monoclinic Nb$_6$C$_5$N in C2/m | LDA | volume: 10.8 Å³/atom